{"compound": "hexagonal BaAu2Si", "space_group": "P63/mmc, hexagonal", "method": "HISS", "volume [Å^3/atom]": 25}
{"compound": "trigonal LaSnSbO6", "space_group": "P-31c, trigonal", "method": "HSE06", "volume [Å^3/atom]": 14}